First-principles data

Calculations on solute Ir atoms in Hf (space group #194) with optB86b-vdW on r²SCAN geometries (remark: the same calculation in r2SCAN missed its lab check on differences between solutes) yield an equilibrium activation enthalpy of vacancy-assisted diffusion, with its most stable site as the zero of energy of 3.08 eV. Calculations on solute Pd atoms in Zr (space group #194) with optB86b-vdW on r²SCAN geometries (remark: the same calculation in r2SCAN missed its lab check on differences between solutes) yield an equilibrium activation enthalpy of vacancy-assisted diffusion, with its most stable site as the zero of energy of 2.88 eV. Calculations on dissolved Zr in W (space group Pm-3n) with r2SCAN (remark: this method missed its lab check on differences between solutes) yield an equilibrium activation enthalpy of vacancy-assisted diffusion, with its most stable site as the zero of energy of 6.90 eV. Calculations on solute Cd atoms in Os (space group #194) with r2SCAN (remark: this method missed its lab check on differences between solutes) yield an equilibrium activation enthalpy of vacancy-assisted diffusion, with its most stable site as the zero of energy of 5.82 eV.